| Formula | Symmetry | Case | Theory | Formation enthalpy [eV] |
|---|---|---|---|---|
| trigonal ordered Hf₀.₅Zr₀.₅S₀.₂₅Se₁.₇₅ | P3m1, No. 156 | neutral vacant Se site (Va_Se) (site 5 of 7), 48-atom supercell, elemental reference states | r2SCAN+D3(BJ) | 4.26 |
| monoclinic Ga₆Ni₅ | C2/m, No. 12 | neutral O interstitial (Oᵢ), Ni-rich case, periodic cell with 33 atoms | r2SCAN | 0.49 |